Task: estimate the r²SCAN result for NbWGe2Si2 (C2/m) (+0.8% biaxial strain in the (001) plane).
Answer: density of states N(E) averaged over approximately E_F ± 0.2 eV 0.240 states/eV per atom, energy relative to the unstrained structure 2.186 meV per atom and avg. in-plane stress (+ = tension) 3.184 GPa

Task: estimate the r²SCAN result for Co2CuSn4 (C2/m).
Answer: density of states N(E) averaged over approximately E_F ± 0.2 eV 0.664 states/eV per atom

Task: estimate the r2SCAN-L result for intermetallic Hf5Ta (No. 189).
Answer: density of states N(E) averaged over approximately E_F ± 0.2 eV 1.143 states/eV per atom

Task: estimate the HSE06 result for intermetallic AuZnGa2 (No. 63).
Answer: density of states N(E) averaged over approximately E_F ± 0.2 eV 0.244 states/eV per atom

Task: estimate the MS2 result for Ba4AsSe3 (No. 221).
Answer: density of states N(E) averaged over approximately E_F ± 0.2 eV 0.568 states/eV per atom

Task: estimate the WC result for intermetallic TiCo4Cu (No. 216).
Answer: density of states N(E) averaged over approximately E_F ± 0.2 eV 1.336 states/eV per atom, electron spin polarization in an energy window around E_F -61.95 % and largest local spin magnetic moment μ_spin 1.087 Bohr magnetons

Q: What does GGA-PBEsol give for calcium manganese rhodium phosphide (CaMnRhP2) (No. 119)?
A: The density of states N(E) averaged over approximately E_F ± 0.2 eV is 0.430 states/eV per atom.

Task: estimate the optB88-vdW result for a 2D slab of FeCoPI (under an in-plane biaxial strain of +2%).
Answer: density of states N(E) averaged over approximately E_F ± 0.2 eV 0.815 states/eV per atom

Q: What does LDA give for RbZrBr3 (P63/mmc) (on the lattice of RbTiBr3)?
A: The density of states N(E) averaged over approximately E_F ± 0.2 eV is 0.508 states/eV per atom.

Q: What does GGA-PBEsol give for intermetallic TaIr2Co (No. 38)?
A: The density of states N(E) averaged over approximately E_F ± 0.2 eV is 0.571 states/eV per atom, the arithmetic mean of the Voigt and Reuss shear moduli is 174.9 GPa, the VRH Young's modulus is 445.0 GPa, the polycrystalline Poisson's ratio ν (Hill average) is 0.272, the longitudinal sound velocity v_l (polycrystalline) is 5.452 km/s and the v_t (polycrystal) is 3.050 km/s.

Q: What does r2SCAN+rVV10 give for MgHfTe2 (P63/mmc)?
A: The density of states N(E) averaged over approximately E_F ± 0.2 eV is 0.026 states/eV per atom.

Q: What does MVS give for Pt3TeS3Se2 (No. 156)?
A: The density of states N(E) averaged over approximately E_F ± 0.2 eV is 0.081 states/eV per atom.

Task: estimate the MS-B86bl result for rhodium rhenium arsenide (Rh3ReAs4) (No. 6).
Answer: density of states N(E) averaged over approximately E_F ± 0.2 eV 0.526 states/eV per atom

Task: estimate the LDA (VWN) result for intermetallic RuAgCo (No. 25) (fixed RuIrCo cell).
Answer: density of states N(E) averaged over approximately E_F ± 0.2 eV 1.332 states/eV per atom, electron spin polarization in an energy window around E_F -44.84 % and largest local spin magnetic moment μ_spin 1.617 Bohr magnetons

Q: What does HSEsol give for intermetallic Co2NiGa (No. 123)?
A: The density of states N(E) averaged over approximately E_F ± 0.2 eV is 0.276 states/eV per atom, the electron spin polarization in an energy window around E_F is -5.37 % and the largest local spin magnetic moment μ_spin is 2.131 Bohr magnetons.

Q: What does MS2 give for Ta3Os (Pm-3n) (-1.5% uniaxial strain along [110])?
A: The density of states N(E) averaged over approximately E_F ± 0.2 eV is 0.579 states/eV per atom.

Q: What does HSE06 give for ZrCoAs (P4/nmm)?
A: The density of states N(E) averaged over approximately E_F ± 0.2 eV is 0.308 states/eV per atom.

Task: estimate the GGA-PBEsol result for MgCu3S2Se2 (No. 160).
Answer: density of states N(E) averaged over approximately E_F ± 0.2 eV 0.681 states/eV per atom

Q: What does PBEsol+SOC give for intermetallic Mn3FeZn2Al2 (No. 69)?
A: The density of states N(E) averaged over approximately E_F ± 0.2 eV is 0.586 states/eV per atom, the largest local spin magnetic moment μ_spin is 2.548 Bohr magnetons and the max. abs. orbital moment on a single atom is 0.059 Bohr magnetons.

Q: What does AM05 give for CV2 (P-3m1)?
A: The density of states N(E) averaged over approximately E_F ± 0.2 eV is 0.527 states/eV per atom and the Fermi-surface average of v_F is 2.164 10⁵ m/s.

Q: What does r²SCAN give for strontium iron tungsten selenide (Sr2FeWSe6) (No. 225)?
A: The density of states N(E) averaged over approximately E_F ± 0.2 eV is 0.500 states/eV per atom, the electron spin polarization in an energy window around E_F is -64.34 % and the largest local spin magnetic moment μ_spin is 3.562 Bohr magnetons.

Q: What does rev-vdW-DF2 give for SnHfS3Te (No. 156) (fixed SnPtS3Te cell)?
A: The density of states N(E) averaged over approximately E_F ± 0.2 eV is 0.312 states/eV per atom.

Task: estimate the HSE06 result for intermetallic IrNi3Cu4 (No. 35).
Answer: density of states N(E) averaged over approximately E_F ± 0.2 eV 0.286 states/eV per atom, electron spin polarization in an energy window around E_F -6.74 % and largest local spin magnetic moment μ_spin 1.033 Bohr magnetons

Task: estimate the MVS result for OsRhPtNi (Pmmm) (+1.2% biaxial strain in the (010) plane).
Answer: density of states N(E) averaged over approximately E_F ± 0.2 eV 1.459 states/eV per atom and Fermi-surface average of v_F 3.080 10⁵ m/s